Computed values

## Sc2GeS in R-3m, rhombohedral
DFT (r2SCAN) results
V/N: 19 A^3/atom

## CuCaAs in P63/mmc, hexagonal, (10-11) facet, a half-occupied layer of Ca termination above Cu, from the bulk band edges
DFT (r2SCAN) results
conduction band minimum below the vacuum level: 2.2 eV

## PtAgO2 in P2/m, monoclinic, interstitial hydrogen (H(i))
r²SCAN with HSE06 band edges results
remark: further charges may be stable
(+/-) CTL above the VBM: 1.55 eV
(+/-) CTL below the CBM: 0.10 eV

## Nb4PdCo2Se12 in C2/m, monoclinic, (20-1) facet, Se termination above Se and Se
r²SCAN+rVV10 results
E_cleav: 23.8 meV/Å^2
mean in-plane tensile surface stress: 0.3 N/m